Calculated properties

Task: estimate the GFN1-xTB (tight binding) result for In4BP5 (space group Cm) (-1% biaxial strain in the (001) plane).
Answer: volume 22.9 Å³/atom

Q: What does DFT-PBEsol give for a 2D sheet of CdTeMoO6 (+3% uniaxial strain in its plane, at right angles to a shortest lattice vector)?
A: The electron affinity is 4.86 eV.

Q: What does SCAN give for Ba2YCu3O8 (space group P4/mmm)?
A: The density of states within about 0.4 eV of the Fermi level is 0.415 states/eV per atom.

Q: What does DFT-PBE give for RuVO4 (space group Cmmm)?
A: The calculated band gap is 0.00 eV.